1. γ′-tetracobalt nitride, point defect C_N, site fraction 1/8: DFT-LDA density of states within about 0.4 eV of the Fermi level 1.357 states/eV per atom, spin polarisation near the Fermi level -63.67 %, net spin moment of the cell 47.68 μB, largest spin moment on one atom 1.877 μB
2. LaCN2F (space group P21/m), (110) surface, 12.6 Å film: HSE06 hybrid DFT ionization energy 6.00 eV
3. CaIrAl3Ga3 (space group P4mm): SevenNet-0 (machine-learned potential) shear modulus (Hill average) 16.31 GPa, Young's modulus (Hill average) 45.77 GPa, highest zone-centre vibration of the computed cell 325.9 cm⁻¹, energy of mixing from CaIrGa6 and CaIrAl6 in the P4/mmm structure -31.85 meV/atom, Poisson's ratio (Hill average) 0.403, longitudinal speed of sound in a polycrystal 4.217 km/s
4. La5ZrZn6Sn6 (space group P3), far configuration: HSE06 hybrid DFT (remark: doubtful: it includes the strain energy of another functional's geometry) interaction energy of the pair (negative for attraction) -0.585 eV
5. CaMgSe2 (space group Amm2): DFT (PBEsol) hole mass (harmonic mean over directions) 0.384 m_e
6. Ti2InN (space group R-3m), (11-20) surface, 4.6 Å film: DFT-LDA work function 3.60 eV
7. ordered Cu3In0.5Ga0.5 (space group P-6m2): DFT (PBEsol) density of states within about 0.4 eV of the Fermi level 0.312 states/eV per atom
8. MoRu3Al2 (space group P4/mmm): PET-OMAD-S (machine-learned potential) (remark: without LO-TO splitting) highest zone-center phonon 366 cm⁻¹
9. (100)-oriented Nb3Si2 surface (space group P4/mbm), 13.4 Å thick film: r2SCAN-L (remark: doubtful: it includes the strain energy of another functional's geometry) surface energy 2.40 J/m²
10. monazite-type lanthanum arsenate, point defect v_As⁰, 24 atoms per supercell: evGW0@r2SCAN calculated widest gap near the Fermi level 4.934 eV, calculated gap between filled and empty levels 4.934 eV
11. nickel germanate (space group Fd-3m), point defect Zn_Ge, site fraction 1/4: vdW-DF net spin moment of the cell 14 μB, largest spin moment on one atom 1.508 μB
12. (010)-oriented ordered Mg0.5Zn0.5S surface (space group Pnma), 3.7 Å thick film: HISS (remark: doubtful: the cells may differ in a second way, such as a distortion that only some of them made, so their differences needn't come from the stated change) electron affinity 2.76 eV
13. Cs2PbGeSb2 (space group Cm): DFT (PBEsol) energy of mixing from CsGeSb and CsPbSb in the P63mc structure 13.59 meV/atom, hole mass (harmonic mean over directions) 0.213 m_e
14. MnSeF (space group P3m1), sheet, 2 layers: HSE06 hybrid DFT (remark: doubtful) work function 6.04 eV
15. (001)-oriented YCoAl2 surface (space group Cmcm), 7.0 Å thick film: HSE06 hybrid DFT calculated band gap 0.00 eV
16. NbSn3S7Se (space group P3m1): rVV10 density of states within about 0.4 eV of the Fermi level 0.235 states/eV per atom
17. TiNbSi4 (space group C2/m): DFT (PBEsol) (remark: without LO-TO splitting) highest zone-center phonon 465 cm⁻¹
18. Sb4Te3 (space group R-3m): r2SCAN meta-GGA volume 33.3 Å³ per atom
19. KAcSeTe (space group R3m), point defect Ac_K⁰, 28 atoms per supercell: r2SCAN meta-GGA (remark: doubtful) net spin moment of the cell 0.252 μB, largest spin moment on one atom 0.026 μB
20. Mg2Ga2Al3 (space group C2/m), (110) surface, 11.2 Å film: vdW-DF3-opt1 (remark: doubtful) density of states within about 0.2 eV of the Fermi level 0.342 states/eV per atom
21. Ti6CoNi2Pd3 (space group Cmmm): DFT (PBEsol) density of states within about 0.4 eV of the Fermi level 1.200 states/eV per atom, shear modulus (Hill average) 50.96 GPa, Young's modulus (Hill average) 139.4 GPa, highest zone-centre vibration of the computed cell 268.6 cm⁻¹, Poisson's ratio (Hill average) 0.368, longitudinal speed of sound in a polycrystal 5.595 km/s
22. (100)-oriented Ti2TaNi2Al5 surface (space group P4/mbm), 17.2 Å thick film: HSE12s (remark: doubtful: it includes the strain energy of another functional's geometry) surface energy 1.63 J/m²
23. Ga2S2Te (space group I41md), point defect Rh_Ga, site fraction 1/16: HSE06 hybrid DFT substitution energy 1.82 eV
24. HfCuSiAs (space group P4/nmm), (100) surface, 7.2 Å film: optB86b-vdW (remark: doubtful: it includes the strain energy of another functional's geometry) surface energy 1.89 J/m²